DFT results

Calculations on Zr2TiPtSi4 (space group Pm, No. 6) with LAK (remark: doubtful: it includes the strain energy of another functional's geometry) yield a ΔHf of -0.61 eV per atom.